| formula | space group | lab value | theory | formation energy from the elements [eV atom⁻¹] |
|---|---|---|---|---|
| intermetallic Hf4ZrGa | C2/m, monoclinic | - | r2SCAN | -0.15 |
| intermetallic Y4IrCu3 | Pmm2, orthorhombic | - | r2SCAN | -0.43 |
| monoclinic RbH2PO4 | P21/m, monoclinic | RbH2PO4 (I-42d): formation enthalpy = -1562.9 kJ/mol (298 K) | r2SCAN | -1.95 |
| intermetallic BaMg6Bi4 | I4/mmm, tetragonal | - | r²SCAN+rVV10 | -0.38 |
| intermetallic LaNi2Cu | R3m, rhombohedral | - | r2SCAN | -0.19 |
| Ba2CuSi3 | Fmmm | - | r2SCAN | -0.50 |
| barium tin oxide (BaSn2O3) | Pnn2, orthorhombic | - | r2SCAN | -1.95 |
| C8H4Cl2N2 | C2/c | - | r²SCAN+rVV10 | 0.00 |